Calculated properties

| Crystal | Symmetry | Theory | High-frequency dielectric constant ε_∞ | min ω_opt(Γ) [cm-1] | Frequency of the highest optical mode at the Γ point (LO–TO splitting included) [cm-1] |
|---|---|---|---|---|---|
| LuB₃O₆ | R3c | r²SCAN | 2.89 | -45 | 1527 |